Simulation summary

At the HSE level, orthorhombic magnesium germanium nitride (temperature: 500) shows a κ_ph at 500 K along the most thermally conductive direction, from the BTE at the HSE06 level of 37.09 W/mK, a directionally averaged lattice thermal conductivity κ_L of the isotopically pure crystal at 500 K from the HSE06 phonon BTE of 37.55 W/mK, a 4ph share of the total scattering rate of heat-carrying phonons at 500 K (HSE06 phonon BTE) of 3.7 %, a mean free path above which phonons carry half of the heat at 500 K (Boltzmann transport, HSE06) of 125.0 nm, a phonon thermal conductivity along a at 500 K from the BTE with HSE06 force constants of 34.07 W/mK and a BTE-calculated LTC along the b axis at 500 K using HSE06 of 35.58 W/mK.